Computed values

VTiO₄ (space group P4̄2₁m), +2% uniaxial strain parallel to [110]; DFT-PBEsol; mean atomic volume 10 Å³ per atom
Ta3NbO10 (space group Pm); DFT-PBE; unit-cell edge length a 3.927 Å; length of lattice vector b 3.863 Å; length of lattice vector c 13.10 Å; ρ_calc 6.651 g cm⁻³; mean nearest-neighbour (NN) spacing 1.902 Å; β (conventional cell) 90.05 deg
GeSi₅ (space group I4̄m2), -2.25% (001) biaxial strain; HSE06@PBE; theoretical E_g (direct) 1.303 eV
GaP (space group R-3m); GFN1-xTB (tight binding); transverse wave speed c_T in a polycrystalline solid 3.074 km/s; elastic Debye temperature θ_D 354.8 K; vs lab value: GaP (F-43m): transverse speed of sound = 3.75 km/s; GaP (zincblende, F-43m): Debye temperature = 468 K
MoSnO₅ (space group Pm); DFT-PBEsol (remark: doubtful); hole eff. mass (directional harmonic avg.) 2.054 mₑ
Y₂PCl₃ (space group P4/mmm), +1.5% (100) biaxial strain; MACE-MPA-0 (machine-learned potential); energy relative to the unstrained structure 5.331 meV atom⁻¹; mean biaxial stress (tension positive) 1.978 GPa
Cu₃Co (space group Fm3̄m); DFT (LDA); N(E) within ~0.2 eV of E_F 1.301 states/eV per atom; average Fermi velocity 1.460 10⁵ m/s; spin polarization near E_F -71.63 %; maximum atom-resolved spin moment 0.876 Bohr magnetons
orthorhombic ZnSiN₂ (space group Pna2₁), +1.5% uniaxial strain parallel to [100]; r2SCAN+rVV10; conduction-band effective mass 0.34 mₑ